- substitutional Al at the Ir site of the Σ5 (310)[001] symmetric tilt grain boundary in CsCl-type IrAl, replacing Ir at a distance of 1.3 Å from the grain-boundary plane, 0.85 nm² per antisite atom: r2SCAN (remark: not checked against measurements) ΔE_seg from a substitutional site in bulk IrAl (negative = attractive) -1.67 eV
- Si substituting for Al at the metastable form of the coincidence interface of IrAl(110) with O-terminated α-quartz SiO2(0001), solute replacing the most compressed Al atom, one per 1.27 nm², 10:6 surface-cell coincidence, 0° rotation, strain on SiO2 1.4% and -0.6%: r2SCAN (remark: not checked against measurements; an idealized interface, with no sites tried inside the SiO2; the partner has distorted; the clean interface may be only metastable; the host has moments that may be an artifact) ΔE_seg from a substitutional site in bulk IrAl (negative = attractive) -0.83 eV
- Al occupying Ir sites at the coincidence-lattice interface of IrAl(110) against Ta-terminated TaN(0001) (WC structure), one antisite atom per 1.14 nm², 9:16 coincidence of surface cells, 5.9° rotation, TaN strained by -0.4% and -4.2%: RPBE (remark: not checked against measurements; an idealized interface, with no sites tried inside the TaN) impurity segregation energy at the most favourable site with respect to a substitutional lattice site in bulk IrAl (negative = exothermic) -0.58 eV